DFT results

Ni3B (trinickel boride) [#82], (100) facet, 8.3 Å film
functional: DFT-r2SCAN
E_vac − EF: 4.84 eV

ScZrZn3, (010) film, about 13 Å thick (on the ordered crystal's own axes), with Er for the outermost Sc
functional: DFT-PBEsol
E_vac − EF: 2.68 eV

Co1 Ga3 Zr2, slab model of the (10-10) surface, about 9 Å thick (on the ordered crystal's own axes)
functional: BEEF-vdW
E_vac − EF: 3.89 eV

Sr3Cu4Al2 [C2/m], (110) surface, 12.0 Å film
functional: DFT-r2SCAN
E_vac − EF: 2.80 eV

C1 N1 O2 Sc4 (100) [#139], 9.0 Å film
functional: MS1
E_vac − EF: 2.14 eV

Ga2 In3 Sn2 (100) [#12], 10.2 Å film
functional: DFT-HSE06
E_vac − EF: 3.96 eV

Hf1 Sc1 Sn1 (100) [#129], 12.5 Å film
functional: DFT-r2SCAN
E_vac − EF: 3.80 eV

Hf1 Mo1 Se10 Sn3 [#8], free-standing 2D crystal, 1 layer
functional: TM
remark: doubtful
E_vac − EF: 5.48 eV